crystal	functional	remark	result
hexagonal Re(10-11)/hexagonal AlN(10-10), lattice match 2	r²SCAN+rVV10 with HSE06 band edges	this method failed a lab check: a barrier's change between two metals on one substrate	Schottky barrier to the conduction band 2.69 eV; Schottky barrier to the valence band 2.96 eV
hexagonal La(0001)/hexagonal AgAlO2(11-20) junction	r²SCAN+rVV10	this method failed a lab check: work of separation	ideal work of separation 3.08 J/m^2